First-principles data

We ran PET-MAD-S 1.6 (machine-learned potential) on cubic Ge7 Ir3 (Im-3m) (uniaxial strain ε = -1% along [001]) and found that its E_strain is 0.931 meV per atom and its uniaxial normal stress (compression negative) is -1.897 GPa.

When BaSr2Sn3O9 (P4/mmm) (+2.4% uniaxial strain along [110]) is calculated with r²SCAN, the E_strain is 5.685 meV per atom and the uniaxial normal stress (compression negative) is 5.776 GPa.

We ran MACE-MPA-0 (machine-learned potential) on HfZrO4 (Pmmn) (+1.6% biaxial strain in the (001) plane) and found that its E_strain is 9.646 meV per atom and its average in-plane stress (tensile positive) is 8.200 GPa.

When trigonal Co4 Fe1 Ni1 (P3m1) (ε_biax = +0.5% in the (0001) plane) is calculated with SevenNet-0 (machine-learned potential), the E_strain is 0.422 meV per atom and the average in-plane stress (tensile positive) is 1.237 GPa.

We ran GGA-PBEsol on hexagonal O3 Sr1 Ti1 (P63/mmc) (biaxially strained by +3.6% in the (0001) plane, cell otherwise fixed) (remark: doubtful) and found that its E_strain is 33.36 meV per atom.

We ran rev-vdW-DF2 on tetragonal As2 Ga1 In3 P2 (P-4m2) (shear strain of +1.5% between the [100] and [001] directions) and found that its E_strain is 0.658 meV per atom and its shearing stress is 0.549 GPa.

We ran rigid-ion Morse (force field) on pyrophanite (MnTiO3) (R-3) (uniaxial strain ε = -1% along [0001]) and found that its E_strain is 0.706 meV per atom and its uniaxial normal stress (compression negative) is -2.017 GPa.

When BaSnZr2O6 (Pmm2) (-3.6% biaxial strain in the (010) plane, other dimensions held) is calculated with MACE-MPA-0 (machine-learned potential), the E_strain is 43.93 meV per atom and the average in-plane stress (tensile positive) is -13.97 GPa.